crystal; system; theory; remark; relative energy ΔE taking the bulk m-phase (P21/c) and isolated H₂O at 0 K as zero [meV per cation]
M-phase (P21/c) ZrO₂ (111) film with 5 layers of metal ions and vacuum on both sides; with 3 H2O taken up on each face per 49 Å² cell; PBEsol on r2SCAN+rVV10 geometries; not checked against measurements; -6.3